Computed values

Calculations on KCuRhF6 in Imma with r2SCAN shifted to the HSE06 gap yield a refractive index at long wavelengths of 1.59, an electronic permittivity of 2.54, a refractive index at 589 nm of 1.62, a birefringence at long wavelengths of 0.028, a birefringence at 589 nm of 0.027 and a Abbe number of 25.
Calculations on triclinic C3H7O2N in P-1 with r2SCAN+rVV10 shifted to the HSE06 gap yield a refractive index at long wavelengths of 1.53, an electronic permittivity of 2.33, a refractive index at 589 nm of 1.54, a birefringence at long wavelengths of 0.140, a birefringence at 589 nm of 0.147 and a Abbe number of 65.